DFT results

- Pd (Fm-3m): LAK bulk modulus 131 GPa [observed: bulk modulus = 195 GPa (fcc, 0 K)]
- MnBi intermetallic (#194): LDA (VWN) magnetic moment 1.7 μB/atom [observed: saturation moment per atom = 1.98 μB (NiAs type, annealed above 200 C)]